Simulation summary

When C15 LaPt2 in Fd-3m (r2SCAN structure) is calculated with HSE06, the mean Fermi velocity v$_{F}$ is 6.08 ×10⁵ m/s. We ran transition-state theory on HSE06-D3(BJ)//r2SCAN+rVV10 on the reaction O-[C3H9Si]* + Hf(NMe2)4 → O-Hf(NMe2)3* + [C3H9Si]NMe2 (Hf(NMe2)4 = tetrakis(dimethylamido)hafnium) at a full inhibitor layer of (dimethylamino)trimethylsilane (bound by SiMe3(NMe2) + H* → SiC3H9* + C2H7N; 3.0 per nm²) on hydroxylated monoclinic ZrO$_{2}$(-111) facet bearing 4.5 bridging OH groups per square nanometer (surface cell area 1.33 nm², p = 10 Pa) (remark: not checked against measurements; from a constrained structure, not a true saddle; with estimated vibrations) and found that its base-10 logarithm of the unimolecular rate constant from the adsorbed state in s⁻¹ at 250 °C is -33.3. When Al$_{0.83}$Sc$_{0.17}$N (wurtzite), Lu content 2.08% of cation sites (zero external stress, random alloy modelled by one Al$_{39}$Sc$_{8}$LuN$_{48}$ SQS) is calculated with PBEsol (remark: the same calculation in r2SCAN+rVV10 missed its lab check), the kt2 (electromechanical coupling) is 13.6 %. When an O atom (neighbours Ga at 1.79 Å (which has 4 O), Zn at 1.93 Å (4 O), Zn at 1.94 Å (4 O)) in non-crystalline InGaZnO$_{4}$ (quenched structure 8, no defects, broadening of 1 eV, energy axis shifted so the ZnO peak matches experiment) is calculated with LAK with a full core hole on r2SCAN geometries (remark: such values missed their lab check; a learned potential made the glass), the O K-edge XANES onset energy at σ = 0.25 Mb is 532.19 eV, the centroid energy of the O K-edge absorption spectrum between 528 and 548 eV is 538.53 eV, the X-ray absorption peak energy E$_{p}$ (O K edge, 1st of 3 peaks) is 535.1 eV, the position of the 2nd of 3 oxygen K-edge absorption peaks is 537.4 eV and the O K-edge absorption peak energy (3rd of 3 peaks) is 545.6 eV. We ran PBE0-D3(BJ) on the gas-phase reaction Ta((CH3)3CN)(N(CH3)2)3 → Ta((CH3)3CN)(CH3NCH2)(N(CH3)2) + HN(CH3)2 and found that its imaginary frequency of the transition state (magnitude) is 1445 cm⁻¹, its TS C···H distance (bond cleavage) is 1.506 Å, its TS Ta···N distance (bond cleavage) is 2.16 Å and its length of the forming N-H bond in the transition state is 1.306 Å. We ran harmonic transition-state theory on optB88-vdW//rev-vdW-DF2 on acac* + NH$_{3}$* → Hacac* + NH$_{2}$* on Ru(10-11) (Hacac: acetylacetone (enol), acac: acetylacetonate) (remark: the same calculation in rev-vdW-DF2 missed its lab check on barriers) and found that its lg(k$_{f}$/s⁻¹) at 200 °C, site-normalised, unit coverages is 1.0, its lg(k$_{f}$/s⁻¹) at 300 °C, site-normalised, unit coverages is 2.9, its lg(k$_{f}$/s⁻¹) at 400 °C, site-normalised, unit coverages is 4.3 and its log10 of the reverse rate constant in s⁻¹ at 300 °C, per site at unit coverages is 7.2. When a Co atom (in C5H5Co; bonded to 5 C, and to 2 Si and 2 Ti of the surface) of reacted CoCp(CO)2 (split into C5H5Co (on Si and Ti), CO (on Ti) and CO (on Si and Ti)) on clean C54 TiSi$_{2}$(001) surface (surface concentration Γ = 0.64 nm⁻²) is calculated with r2SCAN+rVV10 (remark: the thin slab distorts; the surface is metastable, as it has a lower form; other products may be lower), the height along the surface normal, measured from the adsorbate-free slab's topmost heavy atom is 1.6 Å. When the gas-phase dissociation Mo(NtBu)(NMe2) → Mo(NMe2) + NtBu is calculated with ωB97M-V//ωB97X-D3(BJ) (remark: not checked against measurements), the bond dissociation energy at 0 K is 4.60 eV. We ran r2SCAN ΔSCF on an In atom (with a share of the trapped electrons; neighbours O at 2.13, 2.17, 2.24 and 2.41 Å; nearest metal Zn at 2.53 Å; 2.88 Å from the defect) at interstitial H (charge -1; as a hydroxyl; nearest metals Zn at 2.6 Å, In at 2.7 Å, In at 2.7 Å, Zn at 2.9 Å and In at 2.9 Å) in amorphous In-Ga-Zn oxide (In:Ga:Zn = 2:1:2) (remark: not checked against measurements; a learned potential made the glass; it may ionize in a larger cell; metals trap two of the electrons, and in HSE06 such forms are almost never as stable as charge +1; without the cell's charged background, about 0.2 eV higher per unit of positive charge) and found that its indium 3d core-level binding energy minus its mean value in the film without defects is -0.76 eV. We ran ωB97M-V//PBE0-D3(BJ) on the gas-phase reaction SiH3(tBu) → SiH3 + tBu and found that its BDE at 298 K is 334.0 kJ mol⁻¹, its ΔG$_{rxn}$ at 298 K and 1 bar is 278 kJ mol⁻¹, its ΔG$_{rxn}$ at 500 K and 1 bar is 240 kJ mol⁻¹ and its ΔG$_{rxn}$ at 700 K and 1 bar is 203 kJ mol⁻¹. We ran PBEsol + Kubo-Greenwood on a random distribution of nickel vacancies in orthorhombic Ni$_{2}$Si (dinickel silicide) in Pnma (6.2 defects per 100 lattice sites, i.e. 9% of the Ni sublattice, static lattice, directionally averaged) (remark: not checked against measurements) and found that its residual electrical resistivity is 57.0 micro-ohm cm and its residual resistivity per unit defect concentration is 9.1 μΩ cm per % of sites. We ran rev-vdW-DF2 on HCOO* on Ir(111) and found that its d$_{min}$(O–Ir), adsorbate O to surface Ir is 2.10 Å, its d(O–C) in the adsorbate is 1.27 Å and its d(C–H) in the adsorbate is 1.10 Å. We ran r²SCAN on a-InGaZnO (In:Ga:Zn = 1:1:4) with one O atom replaced by N (first shell of the O site before the defect is introduced: Ga at 1.82 Å, Zn at 1.90 and 1.94 Å) (remark: a learned potential made the glass; not checked against measurements, and a related check on crystals missed; a single hole may be bound too weakly; one site in one model) and found that its donor ionization energy (0/+1) is 0.86 eV, its (-1/0) defect level below the bottom of the conduction band is 0.22 eV, its (0/+1) defect level above the top of the valence band is 0.36 eV and its acceptor ionization energy (-1/0) is 1.00 eV. When the He–Pd pair (neutral atoms, isolated) (lowest state found, referenced to the free atoms) is calculated with scalar-relativistic PBE0 (remark: not checked against measurements), the interatomic potential at 0.3 Å is 811.6 eV, the interatomic potential at 0.35 Å is 562.4 eV, the interatomic potential at 0.4 Å is 395.0 eV, the interatomic potential at 0.45 Å is 281.8 eV, the interatomic potential at 0.5 Å is 204.3 eV and the interatomic potential at 0.6 Å is 112.5 eV. When the reaction H2* → 2 H* on Rh(111) precovered with 9.9 O per nm² (1.01 nm² cell) is calculated with rev-vdW-DF2 (remark: not checked against measurements; the search may have missed a lower arrangement of the layer), the reaction energy at infinite separation of the adsorbed species is -0.02 eV. When the reaction CoCp2 → C10H9Co* + H* (by C-H scission; CoCp2 = bis(cyclopentadienyl)cobalt) on clean copper (111) surface (surface cell area 0.88 nm²) is calculated with r2SCAN+rVV10 (remark: not checked against measurements), the adsorbed-product state energy with respect to the isolated reactants (with annealing of the surface) is -1.13 eV.